Formula & Space group & Method & Surface energy σ [J m-2] \\
\hline
Y$_{12}$Ni$_{6}$Zn(100) surface & #204 & r2SCAN meta-GGA & 1.21 \\